Simulation summary

At the vdW-DF-C09 level, a neutral H interstitial in Nb2IrRh (P4/mmm) (32-atom cell) shows a density of states within about 0.4 eV of the Fermi level of 0.797 states/eV per atom.
At the DFT (PBEsol) level, aluminum replacing silicon in tetragonal LaAg$_{2}$Si$_{2}$ (I4/mmm) (substituted fraction x = 1/10) shows a density of states within about 0.4 eV of the Fermi level of 0.287 states/eV per atom.
According to MS1, tetragonal BaFeRhP$_{2}$ (I$\bar{4}$m2) has a density of states within about 0.4 eV of the Fermi level of 0.402 states/eV per atom.
At the r2SCAN meta-GGA level, a neutral Ge-on-Pt antisite in Pt3Pd3GeSi2 (P3) (27-atom cell) shows a density of states within about 0.4 eV of the Fermi level of 0.248 states/eV per atom.
According to r2SCAN meta-GGA, orthorhombic Sc$_{6}$MnGa$_{5}$ (Immm) has a density of states within about 0.4 eV of the Fermi level of 0.368 states/eV per atom.
At the DFT-LDA level, a neutral Pt vacancy (site 4 of 4) in Pt9CuIn2 (P4/mmm) (24-atom cell) shows a density of states within about 0.4 eV of the Fermi level of 0.803 states/eV per atom.
At the r2SCAN+rVV10 level, Fe6Ga2Al (C2/m) shows a density of states within about 0.4 eV of the Fermi level of 0.392 states/eV per atom, a spin polarisation near the Fermi level of -31.41 % and a largest spin moment on one atom of 2.720 μB.
At the DFT (PBEsol) level, fluorine replacing nitrogen in rock-salt chromium nitride (substituted fraction x = 1/16) (remark: not the ground state) shows a density of states within about 0.4 eV of the Fermi level of 0.831 states/eV per atom and a spin polarisation near the Fermi level of 44.49 %.
According to rev-vdW-DF2, a neutral palladium vacancy (14-fold site) in monoclinic LaPd$_{8}$Cu$_{4}$ (C2/m) (26 atoms per supercell) has a density of states within about 0.4 eV of the Fermi level of 0.745 states/eV per atom.
According to DFT (PBEsol), lead replacing rhodium in A15 Nb$_{3}$Rh (substituted fraction x = 1/8) has a density of states within about 0.4 eV of the Fermi level of 0.958 states/eV per atom.
According to HSE06 hybrid DFT, a neutral bismuth interstitial in rhombohedral Ge$_{2}$BiGaTe$_{5}$ (R3m) (36 atoms per supercell) has a density of states within about 0.4 eV of the Fermi level of 0.261 states/eV per atom.
At the v2-sregTM level, nickel replacing manganese in cubic MnRh$_{2}$Ga (Fm$\bar{3}$m) (with 25% nickel) shows a density of states within about 0.4 eV of the Fermi level of 0.583 states/eV per atom, a spin polarisation near the Fermi level of 34.87 %, a net spin moment of the cell of 15.13 μB and a largest spin moment on one atom of 3.580 μB.
At the r2SCAN+rVV10 level, a neutral Co-on-S antisite (3-fold site) in Co4InS8 (F-43m) (26-atom cell) shows a density of states within about 0.4 eV of the Fermi level of 0.554 states/eV per atom, a spin polarisation near the Fermi level of -7.15 %, a net spin moment of the cell of 2.247 μB and a largest spin moment on one atom of 2.060 μB.
At the BEEF-vdW level, tetragonal Pt$_{4}$Cu$_{3}$Sn (I4/mmm) shows a density of states within about 0.4 eV of the Fermi level of 0.358 states/eV per atom.
At the HSE06 hybrid DFT level, LaNi3Si2 (P63/mmc) shows a density of states within about 0.4 eV of the Fermi level of 0.441 states/eV per atom.
According to MS1, monoclinic Hf$_{3}$Zr$_{3}$CN$_{3}$ (Cm) has a density of states within about 0.4 eV of the Fermi level of 0.489 states/eV per atom.
According to HSE06 hybrid DFT, trigonal La$_{3}$Rh$_{2}$CuIn$_{3}$ (P31m) has a density of states within about 0.4 eV of the Fermi level of 0.529 states/eV per atom.
According to r2SCAN meta-GGA, chromium replacing niobium in tetragonal NbW$_{7}$ (P4/mmm) (substituted fraction x = 1/4) has a density of states within about 0.4 eV of the Fermi level of 0.398 states/eV per atom.
At the r2SCAN meta-GGA level, bismuth replacing arsenic (site 2 of 2) in monoclinic Sc$_{5}$As$_{4}$Se (C2/m) (substituted fraction x = 1/12) shows a density of states within about 0.4 eV of the Fermi level of 0.235 states/eV per atom.
According to r2SCAN meta-GGA, neutral carbon in an interstitial position in tetragonal RuCu$_{2}$Al$_{3}$ (P4/mmm) (24 atoms per supercell) has a density of states within about 0.4 eV of the Fermi level of 0.211 states/eV per atom.
According to r2SCAN+rVV10+SOC, tetragonal BaPt$_{2}$Al$_{2}$ (I4/mmm) has a density of states within about 0.4 eV of the Fermi level of 0.446 states/eV per atom.
At the r2SCAN meta-GGA level, cobalt replacing tantalum in trigonal TaSi$_{2}$ (tantalum disilicide) (P3$_{2}$12) (substituted fraction x = 1/9) shows a density of states within about 0.4 eV of the Fermi level of 0.302 states/eV per atom.
At the MGGAC level, Fe (P6/mmm) shows a density of states within about 0.4 eV of the Fermi level of 0.774 states/eV per atom, a spin polarisation near the Fermi level of -65.80 % and a largest spin moment on one atom of 2.709 μB. In experiments on Fe (γ, Fm-3m), the ordered moment is 0.7 μB (for Fe, neutron diffraction).
At the v2-sregTM level, manganese replacing iron (site 6 of 6) in tetragonal Fe$_{6}$Co$_{4}$PdNi (P4mm) (with 8.33% manganese) shows a density of states within about 0.4 eV of the Fermi level of 0.758 states/eV per atom, a spin polarisation near the Fermi level of -59.84 %, a net spin moment of the cell of 50.23 μB and a largest spin moment on one atom of 3.084 μB.
According to DFT (PBEsol), PdCo2Sn4 (P-1) has a density of states within about 0.4 eV of the Fermi level of 0.742 states/eV per atom.
At the DFT-LDA level, orthorhombic CaSn$_{2}$Bi$_{2}$ (Cmcm) shows a density of states within about 0.4 eV of the Fermi level of 0.437 states/eV per atom.
At the BLYP level, lithium replacing niobium (3-fold site) in hexagonal Nb$_{4}$AlC$_{3}$ (P6$_{3}$/mmc) (with 4.17% lithium) shows a density of states within about 0.4 eV of the Fermi level of 0.299 states/eV per atom.
At the MS-PBEl level, rhenium replacing niobium in cubic perovskite BaNbO$_{3}$ (Pm$\bar{3}$m) (substituted fraction x = 1/8) (remark: doubtful) shows a density of states within about 0.4 eV of the Fermi level of 0.244 states/eV per atom.
At the r2SCAN meta-GGA level, neutral antisite niobium on the ruthenium sublattice in rhombohedral RuNbO$_{4}$ (R$\bar{3}$m) (24 atoms per supercell) shows a density of states within about 0.4 eV of the Fermi level of 0.705 states/eV per atom.
According to HSE06 hybrid DFT, oxygen replacing phosphorus in triclinic Ni$_{3}$P (trinickel phosphide) (P1) (substituted fraction x = 1/8) has a density of states within about 0.4 eV of the Fermi level of 0.375 states/eV per atom.
At the HSE06 hybrid DFT level, a neutral Sn vacancy in SrAg6Sn2 (P4/mmm) (36-atom cell) shows a density of states within about 0.4 eV of the Fermi level of 0.293 states/eV per atom.
According to DFT (PBEsol), chlorine replacing nitrogen in hexagonal V$_{4}$N$_{2}$PAs (P$\bar{6}$m2) (substituted fraction x = 1/8) has a density of states within about 0.4 eV of the Fermi level of 0.675 states/eV per atom.